Compound & Space group & Case & Method & Remark & Result & experimental value \\
\hline
Li3InSe2 & Cmme, no. 67 & - & revPBE+D3(BJ) & - & lowest optical phonon at the zone centre (negative if imaginary) -116.3 cm⁻¹ & - \\
Al4Ni2CoRu & Pmmm, no. 47 & - & PBEsol & - & net magnetic moment 0.0 μB/atom & - \\
MnMgTe2 & P-4m2, no. 115 & - & PBE & - & volume 33 Å³/atom & - \\
lanthanum indium oxide & R-3c, no. 167 & under uniaxial strain of +2% in the [0001] direction & PBEsol & - & lattice constant a 5.856 Å; lattice constant c 14.22 Å; density 7.119 g/cm³; mean distance to the nearest neighbour 2.186 Å; shortest distance from O to its first shell of neighbours 2.154 Å; longest distance from O to its first shell of neighbours 2.314 Å & - \\
SnCd2MgO4 & Amm2, no. 38 & - & r2SCAN+D3(BJ) & - & mean electron effective mass 0.38 m_e & - \\
ordered Ga0.75Al0.25Sb & R3m, no. 160 & - & PBEsol & - & formation energy -0.1 eV/atom & - \\
BiCsO3 & Pm-3m, no. 221 & - & BLYP & - & lowest optical phonon at the zone centre (negative if imaginary) 74.38 cm⁻¹ & - \\
Cu5Mo & R-3c, no. 167 & - & LDA & - & volume 12 Å³/atom & - \\
PbCd5Se6 & P3m1 & - & HSE06@PBE & - & calculated smallest direct gap 1.518 eV & - \\
Hf2ZrS4Se2 & P3m1, no. 156 & biaxially strained by -1% in the (0001) plane & PBE0 & - & calculated band gap 1.6 eV & - \\
tin(II) selenide & - & 2D slab, +1.5% equibiaxial in-plane strain & GLLB-SC & - & calculated smallest direct gap 1.910 eV & - \\
VTi3O8 & C2/m, no. 12 & - & LDA & - & net magnetic moment 0.1 μB/atom & - \\
SrP2Cr2O8 & P1 & - & r2SCAN & - & net magnetic moment 0.6 μB/atom & - \\
ordered GaTe0.5Se0.5 & P3m1, no. 156 & biaxially strained by +1.6% in the (0001) plane & MACE-MPA-0+D3(BJ) (machine-learned potential) & - & energy relative to the unstrained cell 3.488 meV/atom; mean in-plane stress, positive in tension 1.275 GPa & - \\
ordered Na0.5Li0.5MnS2 & Pmm2, no. 25 & biaxially strained by -0.5% in the (001) plane & PBE & not the ground state & volume 18 Å³/atom & - \\
HfSiGe2 & P-4m2, no. 115 & - & LAK & - & density of states within about 0.2 eV of the Fermi level 0.182 states/eV per atom; mean Fermi velocity 2.584 10⁵ m/s & - \\
MgPbSeTe & R3m, no. 160 & - & PBEsol & - & hole mass (harmonic mean over directions) 0.274 m_e & - \\
AlSc2As3 & Immm, no. 71 & - & PBE & - & density of states within about 0.2 eV of the Fermi level 0.178 states/eV per atom & - \\
FePb2Se2Te & P3m1, no. 156 & - & vdW-DF-cx & - & volume 26 Å³/atom & - \\
GeBiSbTe4 & - & 2D slab & HSE06 & doubtful & electron affinity 4.2 eV & - \\
AlFeCo2 & Cmmm, no. 65 & - & SCAN & - & net magnetic moment 1.3 μB/atom & AlFeCo2 (Fm-3m): saturation moment per atom 1.38 μB \\
AlY2BN4 & Cm, no. 8 & at a pressure of 7.5 GPa & r2SCAN & - & mean electron effective mass 0.43 m_e & - \\
ordered Ge0.75Sn0.25O2 & C2/m, no. 12 & - & r2SCAN & - & density 6.425 g/cm³; mean distance to the nearest neighbour 1.903 Å; lattice constant a 8.958 Å; lattice constant b 5.939 Å; lattice constant c 4.514 Å; β of the conventional cell 90.81 ° & - \\
Sn2Ag3Au3 & Amm2, no. 38 & - & vdW-DF-cx & doubtful: it includes the strain energy of another functional's geometry & formation energy -0.1 eV/atom & - \\